DFT results

[r2SCAN on HSE06 geometries] wurtzite GaN, manganese replacing gallium neighboring fluorine in an interstitial position, q = 0, S = 3/2, approximate Cs symmetry: summed spin population Σρ(F) = 0.01 electrons, summed spin population Σρ(Ga) = 0.09 electrons, summed spin population Σρ(Mn) = 3.02 electrons, summed spin population Σρ(N) = -0.12 electrons
[PBEsol on HSE06 geometries] polar orthorhombic HfO2 in Pca21, fluorine replacing oxygen neighboring zirconium replacing hafnium, net charge 0, electron spin 1/2, host O site with 3 bonds to Hf averaging 2.10 Å, symmetry close to C1 (remark: the electron may be partly the host's own): summed spin population Σρ(F) = 0.02 electrons, summed spin population Σρ(Hf) = 0.28 electrons, summed spin population Σρ(O) = 0.31 electrons, summed spin population Σρ(Zr) = 0.39 electrons
[HSE06] zircon-type HfSiO4, fluorine replacing oxygen neighboring hydrogen in an interstitial position, q = +1, S = 1/2, approximately C1 symmetry (remark: this charge is never the stable one): summed spin population Σρ(F) = 0.06 electrons, summed spin population Σρ(H) = 0.63 electrons, summed spin population Σρ(Hf) = 0.01 electrons, summed spin population Σρ(O) = 0.29 electrons, summed spin population Σρ(Si) = 0.01 electrons